crystal; symmetry; case; method; result
La₃Al₂O₇; I4/mmm; -; r2SCAN+rVV10, for the best-conducting or the mean polarisation; "ħω at interband Im ε = 1 (best-conducting or mean polarization) 0.86 eV; lowest plasmon energy (best-conducting or mean polarization) 0.80 eV"
MnPtO₄; P2₁2₁2; -; r2SCAN+U; signed distance to the hull of all other phases (positive above) 32 meV atom⁻¹
Ti3V5Al; Imm2; -; r2SCAN; total magnetic moment per atom 0.00 μB/atom
YIrSeS₂; Pnma; gap: HSE06, wavelength: 800, thickness: 500; r2SCAN with independent particles and HSE06's gap, at long wavelengths; "n(0) (IPA) 3.36; static birefringence Δn (IPA) 0.382"